r2SCAN predicts that a freestanding 0.41-nm-thick (110)-oriented thin film of Ir (iridium) (space group Fm-3m, cubic) (3 atomic layers) (remark: this method missed its lab check on elements' work functions) has a Φ of 4.75 eV.